DFT results

* AlIrLu in P-62m, constrained to the UIrAl lattice: HSE06 hybrid DFT electronic DOS in a window of about ±0.2 eV centered on the Fermi energy 0.568 states/eV per atom
* Br5ClCrCs2 in I4mm, (001) plane strained biaxially by -1.2%: AM05 electronic DOS in a window of about ±0.2 eV centered on the Fermi energy 0.911 states/eV per atom, spin polarization around the Fermi energy 75.06 %, maximum atom-resolved spin moment 2.454 μ_B
* Al3GaNb2 in R-3m: BEEF-vdW (remark: doubtful) electronic DOS in a window of about ±0.2 eV centered on the Fermi energy 0.625 states/eV per atom
* Hf2NbSe2Te4 in P3m1: TASK electronic DOS in a window of about ±0.2 eV centered on the Fermi energy 0.321 states/eV per atom
* 2H-S2Ta, under uniaxial strain of -1.2% in the [1-100] direction: optB88-vdW electronic DOS in a window of about ±0.2 eV centered on the Fermi energy 0.802 states/eV per atom, E_strain 1.564 meV per atom, uniaxial stress σ (positive in tension) -2.177 GPa
* CaGaIrSn in Cmc2_1: GGA-PBEsol electronic DOS in a window of about ±0.2 eV centered on the Fermi energy 0.476 states/eV per atom, isotropic shear modulus μ (Hill approximation) 39.64 GPa, modulus of elasticity (Hill average) 102.2 GPa, νH 0.288, isotropic aggregate VP 3.923 km/s, S-wave velocity of the polycrystalline material 2.139 km/s
* HfP2Sb2Zr3 in P3m1: HSE06 hybrid DFT electronic DOS in a window of about ±0.2 eV centered on the Fermi energy 0.188 states/eV per atom
* CaP4Sc2Ti in P2/m: SCAN+rVV10 electronic DOS in a window of about ±0.2 eV centered on the Fermi energy 0.155 states/eV per atom
* CuInPd2 in P4/mmm, (110) plane strained biaxially by +2%: r2SCAN meta-GGA electronic DOS in a window of about ±0.2 eV centered on the Fermi energy 0.220 states/eV per atom, ⟨vF⟩ 5.957 10⁵ m/s, E_strain 9.025 meV per atom, direction-averaged in-plane stress σip (positive for tension) 4.653 GPa
* Nb2ReS6 in Cm: vdW-DF3-opt2 electronic DOS in a window of about ±0.2 eV centered on the Fermi energy 0.429 states/eV per atom
* CuGaIrZn in I-4m2: HSE06 hybrid DFT electronic DOS in a window of about ±0.2 eV centered on the Fermi energy 0.228 states/eV per atom, ⟨vF⟩ 9.453 10⁵ m/s
* Zr3TaC2N2 in R-3m: mTASK electronic DOS in a window of about ±0.2 eV centered on the Fermi energy 0.266 states/eV per atom
* Al2In in P-3m1, (0001) plane strained biaxially by -3%: rSCAN electronic DOS in a window of about ±0.2 eV centered on the Fermi energy 0.382 states/eV per atom, ⟨vF⟩ 13.47 10⁵ m/s
* AuCu in Pm-3m, +2.4% biaxial strain in the (001) plane, other dimensions held: HSE06 hybrid DFT electronic DOS in a window of about ±0.2 eV centered on the Fermi energy 0.237 states/eV per atom, ⟨vF⟩ 15.12 10⁵ m/s
* AlCo2Ga2 in P-3m1: HSE06 hybrid DFT electronic DOS in a window of about ±0.2 eV centered on the Fermi energy 0.552 states/eV per atom, isotropic shear modulus μ (Hill approximation) 74.15 GPa, modulus of elasticity (Hill average) 192.2 GPa, c11 260.4 GPa, c12 113.0 GPa, c13 82.91 GPa
* LaNi in Cmcm, (001) plane strained biaxially by +2%: r2SCAN meta-GGA electronic DOS in a window of about ±0.2 eV centered on the Fermi energy 0.858 states/eV per atom, ⟨vF⟩ 3.888 10⁵ m/s, E_strain 2.564 meV per atom, direction-averaged in-plane stress σip (positive for tension) 0.850 GPa
* CoRh7 in Fm-3m: optB86b-vdW (remark: not the ground state) electronic DOS in a window of about ±0.2 eV centered on the Fermi energy 1.399 states/eV per atom, spin polarization around the Fermi energy 3.70 %, maximum atom-resolved spin moment 1.876 μ_B
* Fe in Fm-3m, +1.5% uniaxial strain along [111]: DFT-LDA electronic DOS in a window of about ±0.2 eV centered on the Fermi energy 1.643 states/eV per atom, ⟨vF⟩ 3.729 10⁵ m/s, spin polarization around the Fermi energy -6.26 %
* Au2F5Pd in C2/m, under uniaxial strain of +2% in the [100] direction: rev-vdW-DF2 (remark: doubtful) electronic DOS in a window of about ±0.2 eV centered on the Fermi energy 0.430 states/eV per atom
* Ga2AlN2Sb in Imm2: LAK electronic DOS in a window of about ±0.2 eV centered on the Fermi energy 0.173 states/eV per atom
* AsGa3P2 in Immm: rSCAN electronic DOS in a window of about ±0.2 eV centered on the Fermi energy 0.496 states/eV per atom
* TaCo in R-3m: GGA-PBEsol electronic DOS in a window of about ±0.2 eV centered on the Fermi energy 1.419 states/eV per atom, ⟨vF⟩ 3.158 10⁵ m/s, spin polarization around the Fermi energy -16.39 %, maximum atom-resolved spin moment 0.752 μ_B, total-energy difference E − E_Pnma 466.4 meV per atom
* 6R-Se2Ta, (0001) plane strained biaxially by +1%, remaining dimensions unchanged: BEEF-vdW electronic DOS in a window of about ±0.2 eV centered on the Fermi energy 0.648 states/eV per atom
* Co2Rh3Ru3 in Pmm2, pressurized to 7.5 GPa: GGA-PBEsol electronic DOS in a window of about ±0.2 eV centered on the Fermi energy 1.208 states/eV per atom, spin polarization around the Fermi energy 2.45 %, maximum atom-resolved spin moment 1.141 μ_B